As-terminated GaAs(001)/Al2O3 heterostructure, As atom (bonded to 1 As at 2.48 Å, 2 Ga at 2.49 to 2.52 Å and 1 Al at 2.77 Å; 0.0 Å from the defect's centre; 1.0 Å into the GaAs from the interface) at an As dangling bond (backed by two Ga and one Al) (charge +1; 1.0 Å into the GaAs from the interface) in a stack
functional: PBEsol ΔSCF on HSE06 geometries
remark: atoms' shifts narrowly missed their lab check; one small model of the interface
ΔE_B(As 3d) with respect to the mean E_B inside the GaAs without the defect: 0.31 eV
arsenic 3d chemical shift excluding final-state screening, referred to the average photoemission line inside the GaAs without the defect: 0.32 eV
core-hole screening term in the arsenic 3d photoemission shift from the mean line inside the GaAs before the defect is introduced: -0.01 eV

CuAu-type In0.5Ga0.5As, V_Ga–Te_As center, In and Ga in alternate (001) planes (the real alloy is mostly random), charge -2, atom: As with 1 Ga at 2.43 Å and 2 In at 2.60 Å, 2.2 Å from the defect
functional: HSE06 ΔSCF on r2SCAN geometries
remark: such values missed their lab check; one k-point can split like atoms by about 0.3 eV
ΔE_B(As 3d) relative to the perfect crystal: -1.01 eV

cubic GaAs, O_As–Ga_As center, charge -1, atom: As with 4 Ga at 2.43 to 2.48 Å, 3.9 Å from the defect
functional: PBEsol ΔSCF on r2SCAN geometries
remark: such values missed their lab check; one k-point can split like atoms by about 0.3 eV
ΔE_B(As 3d) relative to the perfect crystal: -0.34 eV

zinc blende AlAs [F-43m], H_i–Te_As center, charge 0, atom: As with 4 Al at 2.43 to 2.46 Å, 3.0 Å from the defect
functional: PBEsol ΔSCF on r2SCAN geometries
remark: such values missed their lab check; one k-point can split like atoms by about 0.3 eV
ΔE_B(As 3d) relative to the perfect crystal: -0.12 eV